First-principles data

crystal	space group	system	functional	remark	result
Ni3 Pt3 Sb2	P4̄m2, tetragonal	neutral platinum-site vacancy (next to 6 Ni, 2 Pt and 4 Sb), 32-atom host supercell	DFT-PBEsol	-	mean outward relaxation of the nearest neighbours around the defect -0.065 angstrom; maximum host-atom displacement 0.513 angstrom
Al3 Cu2	R3̄m, rhombohedral	-	DFT-PBE	-	density of states N(E) averaged over approximately E_F ± 0.4 eV 0.325 states/eV per atom
Al5 As2 P1 Sb2	P1, triclinic	-	hybrid DFT (HSE06)	-	calculated widest DOS gap near the Fermi level E_F 1.649 eV; calculated HOMO-LUMO energy gap ΔE_HL 1.649 eV
Ag1 Au3	R3̄m, rhombohedral	neutral gold-site vacancy (site 1 of 4), 32-atom host supercell	DFT (r2SCAN)	doubtful	density of states N(E) averaged over approximately E_F ± 0.4 eV 0.334 states/eV per atom
Al1 Cd1 Ga1 Se4	I4̄, tetragonal	-	DFT-PBEsol	-	volume per atom 25.2 Å^3/atom
S1 Se3 Ti1 Zr1	Amm2, orthorhombic	-	DFT-PBE	-	calculated energy band gap 0.00 eV
cobalt aluminide (CoAl)	R3̄m, rhombohedral	(112̄0) surface plane, 8.0 Å thin film	DFT-PBEsol	-	density of states N(E) averaged over approximately E_F ± 0.2 eV 0.922 states/eV per atom; spin polarization near the Fermi level -43.84 %; maximum spin magnetic moment on a single atom 1.080 Bohr magnetons
ordered Ga₀.₅Al₀.₅As	Cm, monoclinic	neutral arsenic-site vacancy (site 6 of 6), 36-atom host supercell	PBEsol+D3(BJ)	-	calculated widest DOS gap near the Fermi level E_F 0.450 eV; calculated HOMO-LUMO energy gap ΔE_HL 0.000 eV